Simulation summary

## hydroxylated m-ZrO2(-111) with 4.5 × 10¹⁴ bridging OH/cm², reaction C4H9S* → C4H8 + S* + H* at a full inhibitor layer of butanethiol (bound by BuSH + OH* → C4H9S* + H2O; 3.0 per nm²), slab cell with a surface area of 1.33 nm²
transition-state theory on ωB97M-V//r²SCAN+rVV10 results
remark: r2SCAN+rVV10 missed its lab check on layers' densities and losses; with estimated vibrations
common logarithm of the forward-reaction rate coefficient in s⁻¹ at 250 °C: -10.0

## a-Al2O3 slab with 7.2 surface OH per nm², reaction C4H11Si* + H* → C4H10 + H2Si* at a full inhibitor layer of butylsilane (bound by SiH3(nBu) + H* → SiC4H11* + H2; 2.7 per nm²), slab cell with a surface area of 1.11 nm²
transition-state theory on rev-vdW-DF2//r²SCAN+rVV10 results
remark: r2SCAN+rVV10 missed its lab check on layers' densities and losses; one patch of a glass that a learned potential made; the slab has a lower form; with estimated vibrations
common logarithm of the forward-reaction rate coefficient in s⁻¹ at 250 °C: -2.2

## amorphous MoO3 with 4.1 OH/nm² (model of the native oxide on Mo), reaction C2H5O* → C2H4 + OH* at a full inhibitor layer of ethanol (bound by EtOH + OH* → C2H5O* + H2O; 3.4 per nm²), slab cell with a surface area of 1.46 nm²
transition-state theory on ωB97M-V//r²SCAN+rVV10 results
remark: r2SCAN+rVV10 missed its lab check on layers' densities and losses; from a constrained structure, not a true saddle; one patch of a glass that a learned potential made; with estimated vibrations
common logarithm of the forward-reaction rate coefficient in s⁻¹ at 250 °C: -4.1

## a-SiO2 slab with 4.1 surface OH per nm², reaction C8H11O3Si* + H* → C8H12O3Si at a full inhibitor layer of trimethoxy(phenyl)silane (bound by SiPh(OMe)3 + H* → SiC8H11O2* + CH4O; 2.1 per nm²), slab cell with a surface area of 1.45 nm²
transition-state theory on optB88-vdW//r²SCAN+rVV10 results
remark: r2SCAN+rVV10 missed its lab check on layers' densities and losses; one patch of a glass that a learned potential made; the reference surface relaxed to a lower form; the slab has a lower form; with estimated vibrations
common logarithm of the forward-reaction rate coefficient in s⁻¹ at 250 °C: -3.3

## bare TiN(100) surface, reaction CHO2* → CHO* + O* at a full inhibitor layer of HCOOH (bound by HCOOH → CHO2* + ½ H2; 5.6 per nm²), slab cell with a surface area of 1.78 nm²
transition-state theory on optB88-vdW//r²SCAN+rVV10 results
remark: r2SCAN+rVV10 missed its lab check on layers' densities and losses; with estimated vibrations
common logarithm of the forward-reaction rate coefficient in s⁻¹ at 250 °C: -8.8

## amorphous Si3N4 with 4.3 NH2 and 4.3 NH per nm², reaction C7H5O2* + H* → C6H6 + CO2* at a full inhibitor layer of benzoic acid (bound by PhCOOH + NH2* → C7H5O2* + NH3; 4.3 per nm²), 1.16 nm² cell
transition-state theory on HSE06-D3(BJ)//r²SCAN+rVV10 results
remark: r2SCAN+rVV10 missed its lab check on layers' densities and losses; its edge-sharing tetrahedra may be unusually reactive; one patch of a glass that a learned potential made; the slab has a lower form; with estimated vibrations
common logarithm of the forward-reaction rate coefficient in s⁻¹ at 250 °C: -25.1

## bare (111) face of copper, reaction 2 CH3SO3* → C2H6SO3* + SO3* at a full inhibitor layer of methanesulfonic acid (bound by MeSO3H → CH3SO3* + ½ H2; 5.4 per nm²), slab cell with a surface area of 1.48 nm²
transition-state theory on optB88-vdW//r²SCAN+rVV10 results
remark: r2SCAN+rVV10 missed its lab check on layers' densities and losses; with estimated vibrations
common logarithm of the forward-reaction rate coefficient in s⁻¹ at 250 °C: -3.2

## amorphous HfO2 with 6.7 OH per nm², reaction C3H7Cl2Si* + H* → C3H8 + Cl2Si* at a full inhibitor layer of trichloro(propyl)silane (bound by Si(nPr)Cl3 + H* → SiC3H7Cl2* + HCl; 2.5 per nm²), 1.19 nm² cell
transition-state theory on HSE06-D3(BJ)//r²SCAN+rVV10 results
remark: r2SCAN+rVV10 missed its lab check on layers' densities and losses; a lower path may exist; one patch of a glass that a learned potential made; with estimated vibrations
common logarithm of the forward-reaction rate coefficient in s⁻¹ at 250 °C: -11.0